Computed values

amorphous In-Zn-O with In:Zn = 1:5, O atom (bonded to 4 Zn; 3.48 Å from the defect) at interstitial H (charge +1; as a hydroxyl; nearest metals Zn at 2.3 Å, Zn at 2.4 Å, Zn at 2.6 Å, Zn at 2.7 Å and Zn at 2.8 Å); HSE06 on r2SCAN geometries (remark: such values missed their lab check; a learned potential made the glass; includes a lasting rearrangement of the glass); NQCC C_Q for ¹⁷O -1.17 MHz
a-In–Ga–Zn–O with cation ratio In:Ga:Zn = 1:2:1, O atom (bonded to 2 In, 1 Ga and 1 Zn; 2.73 Å from the defect) at an O vacancy (charge 0; the missing O was bonded to 1 In and 2 Ga; nearest metals Ga at 1.5 Å, Ga at 1.6 Å, In at 2.3 Å, Zn at 2.9 Å and Zn at 2.9 Å); DFT-r2SCAN (remark: such values missed their lab check; a learned potential made the glass); NQCC C_Q for ¹⁷O 2.50 MHz; quadrupolar asymmetry parameter ηQ 0.58
amorphous In-Zn-O with In:Zn = 2:1, O atom (bonded to 1 In and 3 Zn; 3.88 Å from the defect) at interstitial H (charge -1; as a hydroxyl; nearest metals Zn at 2.4 Å, Zn at 2.6 Å, In at 2.7 Å, In at 2.8 Å and In at 2.8 Å); LAK on r2SCAN geometries (remark: such values missed their lab check; a learned potential made the glass; it may ionize in a larger cell; metals trap two of the electrons, and in HSE06 such forms are almost never as stable as charge +1); NQCC C_Q for ¹⁷O 1.18 MHz
amorphous In-Ga oxide (In:Ga = 1:5), O atom (bonded to 1 In and 2 Ga; 3.63 Å from the defect) at interstitial H (charge -1; as a hydroxyl; nearest metals Ga at 2.6 Å, In at 2.7 Å, Ga at 2.8 Å, Ga at 2.9 Å and Ga at 3.2 Å); HSE06 on r2SCAN geometries (remark: such values missed their lab check; a learned potential made the glass; metals trap two of the electrons, and in HSE06 such forms are almost never as stable as charge +1; includes a lasting rearrangement of the glass); NQCC C_Q for ¹⁷O 5.83 MHz
low-density amorphous InGaZnO4 (5.24 g/cm³), O atom (bonded to 3 In and 1 Ga; to 3 In without the defect; 2.98 Å from the defect) at an O vacancy holding one H (charge -1; as H on metal; the missing O was bonded to 2 In and 1 Zn; nearest metals In at 1.5 Å, In at 1.8 Å, Zn at 2.1 Å, Ga at 3.3 Å and Zn at 3.5 Å); HSE06 on r2SCAN geometries (remark: such values missed their lab check; a learned potential made the glass; it may ionize in a larger cell; metals trap two of the electrons, and in HSE06 such forms are almost never as stable as charge +1); NQCC C_Q for ¹⁷O 1.87 MHz
amorphous In-Zn-O with In:Zn = 1:1, O atom (bonded to 2 In and 2 Zn at 1.98 to 2.20 Å), sample 6, generated by quenching, no defect introduced; DFT-r2SCAN (remark: such values missed their lab check; a learned potential made the glass); NQCC C_Q for ¹⁷O 3.71 MHz; quadrupolar asymmetry parameter ηQ 0.44
amorphous Ga-Zn-O with Ga:Zn = 5:1, O atom (bonded to 3 Ga and 1 Zn at 1.88 to 2.33 Å), sample 4, generated by quenching, no defect introduced; HSE06 on r2SCAN geometries (remark: such values missed their lab check; a learned potential made the glass); NQCC C_Q for ¹⁷O 3.82 MHz
amorphous In-Ga-O with In:Ga = 2:1, O atom (bonded to 3 In; 3.14 Å from the defect) at an O vacancy holding one H (charge +1; as H on metal; the missing O was bonded to 4 In; nearest metals In at 2.1 Å, In at 2.1 Å, In at 2.4 Å, In at 2.5 Å and Ga at 3.4 Å); LAK on r2SCAN geometries (remark: such values missed their lab check; a learned potential made the glass); NQCC C_Q for ¹⁷O 3.45 MHz
amorphous In-Zn oxide (In:Zn = 5:1), O atom (bonded to 4 In; 3.76 Å from the defect) at interstitial H (charge +1; as a hydroxyl; nearest metals Zn at 2.5 Å, In at 2.6 Å, In at 2.7 Å, In at 2.9 Å and In at 3.1 Å); DFT-r2SCAN (remark: such values missed their lab check; a learned potential made the glass); NQCC C_Q for ¹⁷O -2.18 MHz; quadrupolar asymmetry parameter ηQ 0.86
amorphous Ga-Zn-O with Ga:Zn = 1:1, O atom (bonded to 2 Ga and 1 Zn; 3.55 Å from the defect) at interstitial H (charge -1; as H on metal; nearest metals Zn at 1.6 Å, Zn at 1.7 Å, Ga at 3.2 Å, Ga at 3.2 Å and Ga at 3.5 Å); LAK on r2SCAN geometries (remark: such values missed their lab check; a learned potential made the glass; usually not the lowest form at this charge; includes a lasting rearrangement of the glass); NQCC C_Q for ¹⁷O 4.34 MHz
a-In–Ga–Zn–O with cation ratio In:Ga:Zn = 3:2:1, O atom (bonded to 1 In, 1 Ga and 1 Zn at 1.82 to 2.14 Å) (the higher in coupling of 2 such), sample 6, generated by quenching, no defect introduced; HSE06 on r2SCAN geometries (remark: such values missed their lab check; a learned potential made the glass; the sign means little, as η is near 1); NQCC C_Q for ¹⁷O 4.75 MHz
amorphous Ga-Zn-O with Ga:Zn = 1:2, O atom (bonded to 2 Ga and 1 Zn at 1.83 to 2.04 Å), sample 4, generated by quenching, no defect introduced; HSE06 on r2SCAN geometries (remark: such values missed their lab check; a learned potential made the glass; the sign means little, as η is near 1); NQCC C_Q for ¹⁷O -4.67 MHz
amorphous Ga-Zn-O with Ga:Zn = 1:5, O atom (bonded to 4 Zn at 1.94 to 1.97 Å), sample 7, generated by quenching, no defect introduced; HSE06 on r2SCAN geometries (remark: such values missed their lab check; a learned potential made the glass); NQCC C_Q for ¹⁷O 1.66 MHz
a-In–Ga–Zn–O with cation ratio In:Ga:Zn = 3:1:1, O atom (bonded to 2 In and 2 Zn at 1.98 to 2.13 Å), sample 5, generated by quenching, no defect introduced; HSE06 on r2SCAN geometries (remark: such values missed their lab check; a learned potential made the glass); NQCC C_Q for ¹⁷O -2.00 MHz
amorphous In-Zn oxide (In:Zn = 1:2), O atom (bonded to 3 Zn; to 1 In and 3 Zn without the defect; 3.32 Å from the defect) at interstitial H (charge -1; as H on metal; nearest metals Zn at 1.6 Å, In at 1.9 Å, Zn at 2.1 Å, Zn at 2.6 Å and Zn at 3.2 Å); LAK on r2SCAN geometries (remark: such values missed their lab check; a learned potential made the glass; usually not the lowest form at this charge); NQCC C_Q for ¹⁷O -3.07 MHz
a-In–Ga–Zn–O with cation ratio In:Ga:Zn = 1:1:2, O atom (bonded to 1 In, 2 Ga and 1 Zn; 3.28 Å from the defect) at an O vacancy (charge +2; the missing O was bonded to 2 In and 1 Ga; nearest metals In at 2.3 Å, In at 2.3 Å, Ga at 3.2 Å, Ga at 3.3 Å and Ga at 3.3 Å); LAK on r2SCAN geometries (remark: such values missed their lab check; a learned potential made the glass; includes a lasting rearrangement of the glass); NQCC C_Q for ¹⁷O 3.88 MHz